DFT results

r2SCAN run on Ba3Cu2Fe2O5Se2 (I4/mmm, tetragonal), neutral Fe-on-Cu antisite defect (Fe_Cu), 28-atom cell, chemical potentials of the pure elements (remark: not the ground state) finished: ΔEf = 0.29 eV
r2SCAN run on TaNbMoP3 (Cm, monoclinic), neutral Ta-on-Mo antisite defect (Ta_Mo), 36-atom cell, chemical potentials of the pure elements finished: ΔEf = -0.79 eV